Calculated properties

| compound | space group | system | expt. | theory | remark | result |
|---|---|---|---|---|---|---|
| Ga$_2$Ca$_3$O$_6$ | I4/mmm | - | - | SCAN | - | theoretical direct gap E$_g$,dir 3.027 eV |
| Zn$_3$Hg$_3$Se$_4$Te$_2$ | P3m1 | - | - | B3LYP | doubtful: the k-mesh, or the interpolation on it, may be too coarse | theoretical direct gap E$_g$,dir 0.391 eV |
| C$_{28}$H$_{24}$N$_2$O$_4$S$_4$ | P-1 | - | - | HSE06+D3 | - | theoretical direct gap E$_g$,dir 2.052 eV |
| Al$_2$Se$_3$ | Pna2$_1$ | at p = 1.5 GPa | Al2Se3 (wurtzite, P63mc) at ambient pressure: band gap 3.1 eV (298 K) | GW (G₀W₀@r2SCAN) | - | theoretical direct gap E$_g$,dir 1.990 eV |
| Sn$_2$BaTe$_3$ | P-3m1 | uniaxial [0001] strain of +1.2% | - | HSE | - | theoretical direct gap E$_g$,dir 0.989 eV; energy relative to the unstrained structure 0.638 meV atom⁻¹; uniaxial stress σ (positive in tension) 0.492 GPa |
| AgPS | Pnma | +1.5% shear, axes [010] and [100] | - | r²SCAN | - | theoretical direct gap E$_g$,dir 0.521 eV |
| ZnCd$_2$PbSe$_4$ | Cm | +1.6% biaxial strain parallel to (010) | - | r²SCAN | - | theoretical direct gap E$_g$,dir 1.330 eV |
| SnPbTeSe | Pmm2 | - | - | r²SCAN | - | theoretical direct gap E$_g$,dir 0.178 eV |